Formula, System, Functional, Remark, Result
otherwise H-covered Si(110), "cell's unreacted Si-H bonds (9, held in place) around the step SiH2CH3* → SiH* + CH4(g) (at two bonded surface atoms (Si-SiH2CH3 and Si-H)), 1.3 nm² cell", PBEsol Born charges, "not checked against measurements; rough, from few k-points", "ΣI_IR of their stretches (before the step, E ∥ surface normal) 56 km/mol"
"hydroxylated α-Al2O3(0001), with 15.3 bridging OH per nm²", "cell's unreacted O-H bonds (11, held in place) around the step O-H* + O-HfCl3* → (O)2HfCl2* + HCl (earlier: HfCl4 binds at O-H and loses Cl as HCl), 1.4 nm² cell", PBEsol Born charges, "not checked against measurements; the product may have lower forms; rough, from few k-points", "total infrared stretching intensity after the reaction step, polarised perpendicular to the surface 53 km/mol"
Ge(110) with adsorbed H covering the rest of the surface, "cell's unreacted Ge-H bonds (8, held in place) around the step H2S(g) → SH* + H* (at two bonded surface atoms (bare Ge and bare Ge)), 1.4 nm² per periodic cell", PBEsol Born charges, "not checked against measurements; the product may have lower forms; rough, from few k-points", "total infrared stretching intensity after the reaction step, polarised perpendicular to the surface 113 km/mol"
AlN(101̄0) surface with each top-layer Al capped by one NH₂ and each top-layer N by one H, "cell's unreacted N-H bonds (10, held in place) around the step N-H* + Hf(NMe2)4 → N-Hf(NMe2)3* + HNMe2, 0.9 nm² per periodic cell", PBEsol Born charges, "not checked against measurements; the product may have lower forms; rough, from few k-points", "total infrared stretching intensity after the reaction step, polarised perpendicular to the surface 137 km/mol"
"SiO₂(101) (α-cristobalite, 4.9 single silanols/nm²)", "cell's unreacted O-H bonds (4, held in place) around the step O-HfCl3* + H2O → O-HfCl2(OH)* + HCl (earlier: HfCl4 binds at O-H and loses Cl as HCl), 1.6 nm² per periodic cell", PBEsol Born charges, "not checked against measurements; rough, from few k-points", "ΣI_IR of their stretches (before the step, E ∥ surface normal) 159 km/mol"
"stepped 4H-SiC(0001̄) (bilayer steps, H-covered)", "cell's unreacted C-H bonds (36, held in place) around the step SiH2(g) + H* → SiH3* (at a surface Si atom at a step's edge; with very narrow terraces), 2.6 nm² per periodic cell", PBEsol Born charges, "not checked against measurements; the product may have lower forms; rough, from few k-points", "total infrared stretching intensity after the reaction step, polarised perpendicular to the surface 13 km/mol"
β-Si3N4(0001) with 6.0 NH2 and 6.0 NH per nm², "cell's unreacted N-H bonds (11, held in place) around the step N-MoF5* + N2H4 → N-MoF4(NHNH2)* + HF (earlier: MoF6 binds at N-H and loses F as HF; one surface proton had also moved), 1.5 nm² cell", PBEsol Born charges, "not checked against measurements; the product may have lower forms; rough, from few k-points", "total infrared stretching intensity after the reaction step, polarised perpendicular to the surface 129 km/mol"